Simulation summary

1. InGaZnO₄ with an amorphous structure, O atom (bonded to 1 Ga and 2 Zn; 3.43 Å from the defect) at an O vacancy (charge 0; the missing O was bonded to 1 Ga and 2 Zn; nearest metals Zn at 1.8 Å, Zn at 2.4 Å, Ga at 3.5 Å, Zn at 3.6 Å and Zn at 3.6 Å): r²SCAN (remark: such values missed their lab check; a learned potential made the glass; it may ionize in a larger cell; includes a lasting rearrangement of the glass) quadrupole coupling C_Q of ¹⁷O 4.37 MHz, field-gradient asymmetry η 0.40
2. amorphous InGaO_x (In/Ga = 1/2), O atom (bonded to 2 In and 2 Ga; 3.53 Å from the defect) at interstitial H (charge +1; as a hydroxyl; nearest metals Ga at 2.3 Å, In at 2.5 Å, Ga at 2.7 Å, Ga at 2.8 Å and In at 3.1 Å): r²SCAN (remark: such values missed their lab check; a learned potential made the glass) quadrupole coupling C_Q of ¹⁷O -2.80 MHz, field-gradient asymmetry η 0.52
3. amorphous In-Ga-Zn oxide (In:Ga:Zn = 1:3:2), O atom (bonded to 2 Ga and 1 Zn; 3.89 Å from the defect) at an O vacancy holding one H (charge +1; as H on metal; the missing O was bonded to 2 Ga and 1 Zn; nearest metals Ga at 2.0 Å, Ga at 2.0 Å, Zn at 2.9 Å, Ga at 3.2 Å and Ga at 3.3 Å): r²SCAN (remark: such values missed their lab check; a learned potential made the glass) quadrupole coupling C_Q of ¹⁷O 3.99 MHz, field-gradient asymmetry η 0.21
4. amorphous In-Ga-Zn oxide (In:Ga:Zn = 1:1:2), O atom (bonded to 2 Ga and 1 Zn at 1.85 to 1.93 Å), defect-free, quenched sample 6: LAK on r²SCAN geometries (remark: such values missed their lab check; a learned potential made the glass) quadrupole coupling C_Q of ¹⁷O 5.26 MHz
5. amorphous oxide with a metal composition of In:Ga:Zn = 1:2:1, O atom (bonded to 3 In and 1 Ga; 3.81 Å from the defect) at interstitial H (charge +1; as a hydroxyl; nearest metals Zn at 2.5 Å, Zn at 2.5 Å, Zn at 2.5 Å, Ga at 3.2 Å and Ga at 3.2 Å): r²SCAN (remark: such values missed their lab check; a learned potential made the glass) quadrupole coupling C_Q of ¹⁷O -2.98 MHz, field-gradient asymmetry η 0.81
6. amorphous In-Zn oxide (In:Zn = 1:1), O atom (bonded to 1 In and 3 Zn; 3.33 Å from the defect) at an O vacancy (charge 0; the missing O was bonded to 3 In and 1 Zn; nearest metals Zn at 1.8 Å, In at 2.0 Å, In at 2.5 Å, In at 2.7 Å and Zn at 2.8 Å): HSE06 on r²SCAN geometries (remark: such values missed their lab check; a learned potential made the glass; the sign means little, as η is near 1) quadrupole coupling C_Q of ¹⁷O 1.61 MHz
7. amorphous In-Ga-Zn oxide (In:Ga:Zn = 2:2:1), O atom (bonded to 1 In, 1 Ga and 1 Zn at 1.89 to 2.05 Å), defect-free, quenched sample 8: r²SCAN (remark: such values missed their lab check; a learned potential made the glass) quadrupole coupling C_Q of ¹⁷O 4.23 MHz, field-gradient asymmetry η 0.44
8. amorphous oxide with a metal composition of In:Ga:Zn = 2:3:1, O atom (bonded to 2 In and 2 Ga; 2.96 Å from the defect) at an O vacancy holding two H (charge +2; as one H on metal and a hydroxyl; the missing O was bonded to 2 In, 1 Ga and 1 Zn; nearest metals Ga at 1.8 Å, In at 2.2 Å, Zn at 2.5 Å, In at 2.5 Å and In at 3.6 Å): LAK on r²SCAN geometries (remark: such values missed their lab check; a learned potential made the glass) quadrupole coupling C_Q of ¹⁷O 3.81 MHz
9. amorphous In-Ga-Zn oxide (In:Ga:Zn = 1:1:4), O atom (bonded to 1 In and 3 Zn; 3.73 Å from the defect) at interstitial H (charge +1; as a hydroxyl; nearest metals In at 2.5 Å, Zn at 2.5 Å, Zn at 2.5 Å, Zn at 2.7 Å and In at 2.8 Å): r²SCAN (remark: such values missed their lab check; a learned potential made the glass; includes a lasting rearrangement of the glass) quadrupole coupling C_Q of ¹⁷O 2.93 MHz, field-gradient asymmetry η 0.18